Calculations on Ca6Zn2N (space group Fm-3m) with DFT-r2SCAN yield an ε2 at 3 eV excluding the intraband (Drude) term of 4.6 and an ε2 at 5 eV excluding the intraband (Drude) term of 4.7. With DFT-r2SCAN, we obtain for LuOsB2 (space group Pnma, orthorhombic) an ε2 at 0.5 eV excluding the intraband (Drude) term of 52, an ε2 at 0.75 eV excluding the intraband (Drude) term of 29, an ε2 at 1 eV excluding the intraband (Drude) term of 17, an ε2 at 1.25 eV excluding the intraband (Drude) term of 14, an ε2 at 1.5 eV excluding the intraband (Drude) term of 21 and an ε2 at 2 eV excluding the intraband (Drude) term of 22. Calculations on Li2Ta3N5 (space group C2/m) with DFT-r2SCAN yield an ε2 at 3 eV excluding the intraband (Drude) term of 4.8 and an ε2 at 5 eV excluding the intraband (Drude) term of 6.4. With DFT-r2SCAN, we obtain for CaMgTl2 (space group Fm-3m, cubic) an ε2 at 3 eV excluding the intraband (Drude) term of 7.6 and an ε2 at 5 eV excluding the intraband (Drude) term of 2.9.